1. Sc solute at the Σ19 (116)/[1-10] symmetrical tilt grain boundary of bcc Mo, 0.61 nm² per solute atom: DFT (PBEsol) (remark: the same calculation in r2SCAN missed its lab check) segregation energy from a substitutional site in bulk Mo (negative if bound) (most stable site) -1.25 eV